First-principles data

Within DD-r2SCAN, substitutional F on the O site complexed with substitutional Sc on the Hf site in HfZrO4 (Pc) (an ordered alloy, in its lowest form at each charge) (remark: not checked against measurements) is found to have a relaxation volume at charge -2, Fermi level at the top of the valence band of 6.4 Å3, a charge-state -2 relaxation volume, Fermi level pinned to the conduction band edge of 2.1 Å3, a biaxial strain coefficient of the formation energy ((001) plane, tensile strain positive) in charge state -2, Fermi energy at the valence-band maximum of -42 meV/% and a ∂E_form/∂ε for [100] uniaxial loading with free lateral relaxation, tensile strain positive, charge -2, Fermi energy at the VBM of 47 meV/%.
Within DD-r2SCAN, Sc on Si's site next to interstitial F in 4H-SiC (P63mc) (in its lowest form at each charge) (remark: not checked against measurements) is found to have a relaxation volume at charge +1, Fermi level at the top of the valence band of 18.6 Å3, a charge-state +1 relaxation volume, Fermi level pinned to the conduction band edge of 19.1 Å3, a biaxial strain coefficient of the formation energy ((001) plane, tensile strain positive) in charge state +1, Fermi energy at the valence-band maximum of -447 meV/%, a lowest slope of formation energy vs. tensile strain among defect orientations, uniaxial stress along [100], charge +1, Fermi level at the valence band maximum of -183 meV/% and a max ∂E_form/∂ε for [100] uniaxial stress, tension positive, maximum taken over orientations, charge state q = +1, ε_F = VBM of -169 meV/%.